Q: What does DFT (r2SCAN) give for YHf3N4 (Cmmm)?
A: The magnetization M is 0.00 μB per atom.

Q: What does DFT (r2SCAN) give for tantalum vanadium carbide (TaV₅C₄) (C2/m)?
A: The magnetization M is 0.00 μB per atom.